Simulation summary

IrCoMnGe (#129) by r2SCAN → magnetic moment 1.25 Bohr magnetons per atom
NbNCl2 (#11) by r²SCAN+rVV10 → ΔH_f -1.35 eV/atom
BiNaRb2Br6 (#225) by r²SCAN+rVV10 → magnetic moment 0.00 Bohr magnetons per atom
Ce2ScB6C3 (P6/mmm) by r2SCAN → ΔH_f -0.66 eV/atom
IrRbTe2 (#166) by r2SCAN → magnetic moment 0.00 Bohr magnetons per atom
Ir3Sc (#123) by r2SCAN → density ρ 17.12 g/cm3, E_compound − E_competing phases 23 meV per atom, cohesive energy per atom 6.98 eV/atom, electronic DOS g(E_F) 0.73 per eV per atom
molysite (iron trichloride) by r²SCAN+U → density ρ 2.72 g/cm3, E_compound − E_competing phases -82 meV per atom; vs observed: density = 2.9 g/cm³ (hexagonal, 298 K)
Ti5K2O8N2 (#12) by r²SCAN+rVV10 → K_0 90 GPa
KIO3 (potassium iodate) (#160) by r2SCAN → ΔH_f -0.88 eV/atom; vs observed: KIO3 (monoclinic): formation enthalpy = -121.5 kcal/mol (298 K)
MoSi2 (moly disilicide) (#22) by PBE → density ρ 6.21 g/cm3, E_compound − E_competing phases 24 meV per atom, cohesive energy per atom 5.61 eV/atom; vs observed: MoSi2 (I4/mmm): density = 6.31 g/cm³ (given as specific gravity)
VMnLa2O6 (#148) by r²SCAN+U → magnetic moment 0.60 Bohr magnetons per atom
Ir2BaSe4 (#11) by r2SCAN → density ρ 7.75 g/cm3, E_compound − E_competing phases 53 meV per atom, cohesive energy per atom 4.67 eV/atom
FeRuO4 (P21/c) by r2SCAN → density ρ 5.91 g/cm3, E_compound − E_competing phases -6 meV per atom, cohesive energy per atom 5.05 eV/atom
FeYSi2 (#63), spin-unpolarized by r2SCAN → density ρ 5.13 g/cm3, cohesive energy per atom 5.11 eV/atom, electronic DOS g(E_F) 0.56 per eV per atom
Sn2Pd2NbSc (#122) by r2SCAN → ΔH_f -0.67 eV/atom
Co3Ce2Si (#166) by PBE → shear elastic modulus 24 GPa, Young's modulus 67 GPa
6H-perovskite Ru2CaBa3O9 by r2SCAN → ΔH_f -2.38 eV/atom
Ca3CdO4 (Cmmm) by r2SCAN → magnetic moment 0.00 Bohr magnetons per atom
CrCsF4 (#189) by r2SCAN → magnetic moment 0.00 Bohr magnetons per atom
Li7Pd (P-6m2) by PBEsol, harmonic → lowest zone-centre optic phonon wavenumber calculated with PBEsol (negative when imaginary) 84 cm^-1, highest Γ-point phonon frequency without LO-TO splitting (PBEsol) 415 cm^-1, lowest phonon frequency at cell-doubling q-points (PBEsol, negative if imaginary) 38 cm^-1, most negative phonon frequency (PBEsol, 0 if no imaginary modes) 0 cm^-1, highest phonon frequency calculated with PBEsol 423 cm^-1, average phonon frequency (PBEsol) 236 cm^-1
NiHfSi2 (#129) by r2SCAN → ΔH_f -0.62 eV/atom
Sr4Fe2Ga2O11 (Cmmm) by r²SCAN+U → largest atom-resolved magnetic moment 3.14 Bohr magnetons, μ_0M_s 0.00 T, FM stabilisation energy against the most favourable competing order -175.9 meV per magnetic atom
TaKO2 (#194) by HSE06 → calculated minimum vertical gap between the valence and conduction bands 1.93 eV, density ρ 8.37 g/cm3
VTi4Si3 (#140) by r2SCAN → magnetic moment 0.00 Bohr magnetons per atom